Formula & Symmetry & Case & Functional & Remark & Result \\
\hline
a-Al2O3 on a-SiO2 & - & Al atom (bonded to 1 H at 1.62 Å and 3 O at 1.71 to 1.81 Å; bonded to the added H; at the interface) at interstitial H (charge -1; 0.3 Å into the amorphous SiO2 from the interface) in a stack & HSE06 ΔSCF & atoms' shifts narrowly missed their lab check; one small model of the interface; includes a wider rearrangement of the stack; atoms move off their sites; the frozen core made Al's shifts 12% off in test molecules & Al 2p XPS peak shift toward higher binding energy from the average position inside the amorphous Al2O3 before the defect is introduced -1.01 eV \\
cassiterite (tin dioxide) & - & complex formed by aluminum at the tin position and an oxygen vacancy, charge +1, atom: Al with 5 O at 1.77 to 1.92 Å, part of the defect & PBEsol ΔSCF on r²SCAN geometries & such values missed their lab check, which had only other elements & Al 2p BE shift referenced to the aluminum-on-tin defect with charge -1 0.60 eV \\
corundum (aluminum oxide) & - & complex formed by carbon at the oxygen position and an oxygen vacancy, charge +2, atom: Al with 4 O at 1.80 to 2.09 Å and 1 C at 1.96 Å, 2.0 Å from the defect & PBEsol ΔSCF on r²SCAN geometries & such values missed their lab check, which had only other elements & Al 2p binding energy shift with respect to the pristine bulk 0.19 eV \\
commensurately strained Al0.25Ga0.75N on (0001) GaN & - & Al atom (bonded to 4 N at 1.83 to 2.29 Å; 2.7 Å from the defect's centre; 1.7 Å into the Al0.25Ga0.75N from the interface at the N face (000-1) of GaN) at an N vacancy (charge +3; 0.9 Å into the GaN from the interface at the N face (000-1) of GaN) in a stack & PBEsol ΔSCF on HSE06 geometries & atoms' shifts narrowly missed their lab check; one small model of the interface; the alloy is an ordered stand-in; the frozen core made Al's shifts 12% off in test molecules & Al 2p core-level shift relative to the mean binding energy inside defect-free Al0.25Ga0.75N 1.43 eV; aluminum 2p chemical shift excluding final-state screening, referred to the average photoemission line inside the Al0.25Ga0.75N without the defect 1.46 eV; core-hole screening term in the aluminum 2p photoemission shift from the mean line inside the Al0.25Ga0.75N before the defect is introduced -0.03 eV \\
monoclinic HfO2 & P21/c & Al on Hf's site next to F on O's site, charge 0, on the O site with 3 Hf at 2.04 to 2.14 Å, atom: Al with 5 O at 1.84 to 2.02 Å and 1 F at 2.36 Å, part of the defect & HSE06 ΔSCF on r²SCAN geometries & such values missed their lab check, which had only other elements & Al 2p BE shift referenced to the aluminum-on-hafnium defect with charge -1 0.33 eV \\
Al2O3 on Al0.25Ga0.75N(0001) & - & Al atom (bonded to 3 N at 1.81 to 1.82 Å; 2.4 Å from the defect's centre; 5.9 Å into the Al0.25Ga0.75N from the interface at the Ga face (0001) of Al0.25Ga0.75N) at an N vacancy (charge +3; 6.1 Å into the Al0.25Ga0.75N from the interface at the N face (000-1) of Al0.25Ga0.75N) in a stack & PBEsol ΔSCF on HSE06 geometries & atoms' shifts narrowly missed their lab check; one small model of the interface; the glass has partly ordered; the frozen core made Al's shifts 12% off in test molecules & Al 2p chemical shift relative to the same atom in the absence of the defect 1.71 eV; ΔE_B^initial(Al 2p) vs. the same atom without the defect 1.80 eV; contribution of final-state screening to the aluminum 2p XPS shift compared with the same atom without the defect -0.09 eV \\
Al2O3 on (0001) 4H-SiC & - & Al atom (bonded to 6 O at 1.74 to 2.07 Å; 5.8 Å into the amorphous Al2O3 from the interface at the C face (000-1) of 4H-SiC) in a stack & HSE06 ΔSCF & atoms' shifts narrowly missed their lab check; one small model of the interface; the frozen core made Al's shifts 12% off in test molecules & Al 2p BE shift (reference: mean peak position inside the amorphous Al2O3 film) -0.46 eV \\
a-Al2O3 on a-InGaZnO4 & - & Al atom (bonded to 3 O at 1.72 to 1.77 Å and 1 N at 1.87 Å; bonded to the added N; 0.5 Å into the amorphous Al2O3 from the interface) at an O vacancy with added NH (charge +2; 1.4 Å into the amorphous InGaZnO4 from the interface) in a stack & PBEsol ΔSCF on HSE06 geometries & atoms' shifts narrowly missed their lab check; one small model of the interface; includes a wider rearrangement of the stack; the passivant doesn't stay bonded at the defect; the frozen core made Al's shifts 12% off in test molecules & Al 2p XPS peak shift toward higher binding energy from the average position inside the amorphous Al2O3 before the defect is introduced 0.35 eV; initial-state Al 2p CLS vs. the mean line of the defect-free a-Al2O3 interior 0.53 eV; final-state relaxation component of the aluminum 2p photoemission shift from the average line inside the amorphous Al2O3 before the defect is introduced -0.18 eV \\
wurtzite aluminum nitride & #186 & zinc at the aluminum position, charge -1, atom: Al with 4 N at 1.84 to 1.91 Å, 3.1 Å from the defect & r²SCAN ΔSCF & such values missed their lab check, which had only other elements & Al 2p binding energy shift with respect to the pristine bulk -0.64 eV; Al 2p initial-state CLS vs. defect-free bulk -0.63 eV; final-state contribution to the Al 2p core-level shift relative to the perfect crystal -0.01 eV \\
commensurately strained AlAs on (001) GaAs & - & Al atom (bonded to 4 As at 2.46 Å; 6.4 Å into the AlAs from the interface) in a stack & r²SCAN ΔSCF on HSE06 geometries & atoms' shifts narrowly missed their lab check; one small model of the interface; the frozen core made Al's shifts 12% off in test molecules & Al 2p binding energy shift relative to the average inside the AlAs layer 0.00 eV \\
Al2O3-on-GaN heterostructure with (0001) substrate orientation & - & Al atom (bonded to 4 O at 1.73 to 1.81 Å; 1.8 Å from the defect's centre; 1.5 Å into the amorphous Al2O3 from the interface at the Ga face (0001) of GaN) at an O vacancy (charge +2; 2.7 Å into the amorphous Al2O3 from the interface at the Ga face (0001) of GaN) in a stack & PBEsol ΔSCF on HSE06 geometries & atoms' shifts narrowly missed their lab check; one small model of the interface; the glass has partly ordered; includes a wider rearrangement of the stack; atoms move off their sites; the frozen core made Al's shifts 12% off in test molecules & Al 2p XPS peak shift toward higher binding energy from the average position inside the amorphous Al2O3 before the defect is introduced -0.09 eV; initial-state Al 2p CLS vs. the mean line of the defect-free a-Al2O3 interior 0.03 eV; final-state relaxation component of the aluminum 2p photoemission shift from the average line inside the amorphous Al2O3 before the defect is introduced -0.12 eV \\
InGaZnO4 (IGZO) & #10 & complex formed by aluminum at the gallium position and an interstitial fluorine atom, Ga and Zn ordered in rows, charge -1, atom: Al with 1 F at 1.82 Å and 5 O at 1.87 to 2.09 Å, part of the defect & PBEsol ΔSCF on r²SCAN geometries & such values missed their lab check, which had only other elements & Al 2p BE shift referenced to the aluminum-on-gallium defect with charge 0 -0.29 eV \\
Al2O3 layer on the (001) surface of germanium & - & Al atom (bonded to 4 O at 1.70 to 1.87 Å; 1.9 Å into the amorphous Al2O3 from the interface) in a stack & HSE06 ΔSCF & atoms' shifts narrowly missed their lab check; one small model of the interface; the frozen core made Al's shifts 12% off in test molecules & Al 2p BE shift (reference: mean peak position inside the amorphous Al2O3 film) 0.23 eV \\
Al2O3/SiO2 on Si(001) & - & Al atom (bonded to 4 O at 1.74 to 1.79 Å; 4.3 Å into the amorphous Al2O3 from the SiO2/Al2O3 interface nearest the channel's upper face) in a stack & HSE06 ΔSCF & atoms' shifts narrowly missed their lab check; one small model of the interface; the frozen core made Al's shifts 12% off in test molecules & Al 2p BE shift (reference: mean peak position inside the amorphous Al2O3 film) -0.09 eV \\
a-Al2O3 on a-Si3N4 & - & Al atom (bonded to 5 O at 1.82 to 1.92 Å; 4.6 Å into the amorphous Al2O3 from the interface) in a stack & HSE06 ΔSCF & atoms' shifts narrowly missed their lab check; one small model of the interface; the frozen core made Al's shifts 12% off in test molecules & Al 2p BE shift (reference: mean peak position inside the amorphous Al2O3 film) 0.32 eV \\
Al2O3/cation-terminated In0.5Ga0.5As(001) & - & Al atom (bonded to 3 O at 1.79 to 1.86 Å and 1 Al at 2.69 Å; 1.6 Å from the defect's centre; 5.4 Å into the amorphous Al2O3 from the interface) at an O vacancy (charge 0; 5.8 Å into the amorphous Al2O3 from the interface) in a stack & r²SCAN ΔSCF on HSE06 geometries & atoms' shifts narrowly missed their lab check; one small model of the interface; the alloy is an ordered stand-in; the frozen core made Al's shifts 12% off in test molecules & Al 2p XPS peak shift toward higher binding energy from the average position inside the amorphous Al2O3 before the defect is introduced -1.17 eV \\